single Sb adatom at a triangular-microfacet step edge (B step) on the (0001) face of Ru by PBEsol => closest Ru contact distance at the base of the step 2.70 Å, adatom Bader charge at the step's foot 0.15 e, absolute Hirshfeld spin moment at the foot of the step 0.00 μB